bare WC(0001), ending in W, reaction Hf(NEtMe)4 → Hf(NEtMe)3* + NEtMe* (Hf(NEtMe)4 = tetrakis(ethylmethylamido)hafnium), 0.88 nm² cell
functional: optB88-vdW//r2SCAN+rVV10
remark: r2SCAN+rVV10 missed its lab check on barriers; a lower, reacted state exists; crowded by its periodic images
E$_{TS}$ − E$_{IS}$, with the adsorbed state as initial state (IS): 0.90 eV

amorphous HfO$_{2}$ with 6.7 OH/nm², reaction OH* + BuSH → SBu* + H2O (BuSH = butanethiol), 1.19 nm² periodic slab model
functional: rev-vdW-DF2//r2SCAN+rVV10
remark: r2SCAN+rVV10 missed its lab check on barriers; one patch of a glass that a learned potential made
E$_{TS}$ − E$_{IS}$, with the adsorbed state as initial state (IS): 0.59 eV
transition-state energy relative to the separated reactants: -0.36 eV

clean (110) facet of Mo, reaction C2H5O* → C2H5* + O* at a full inhibitor layer of ethanol (bound by EtOH → C2H5O* + ½ H2; 5.9 per nm²), 1.54 nm² periodic slab model
functional: r2SCAN+rVV10
remark: this method missed its lab check on layers' densities and losses; the reference surface relaxed to a lower form; the top and products are at different molecules of the layer
E$_{a}$: 0.86 eV

wz-CoO(0001) with 5.7 bridging OH nm⁻², as a model of the native oxide on cobalt, reaction O-H* + RuCpEt(CO)2 → O-Ru(C5H5)(CO)2* + C2H6 (RuCpEt(CO)2 = dicarbonyl(cyclopentadienyl)(ethyl)ruthenium), 1.40 nm² periodic slab model
functional: optB88-vdW//r2SCAN+rVV10
remark: r2SCAN+rVV10 missed its lab check on barriers; this method nearly closes the oxide's gap
E$_{TS}$ − E$_{IS}$, with the adsorbed state as initial state (IS): 1.58 eV
transition-state energy relative to the separated reactants: 0.78 eV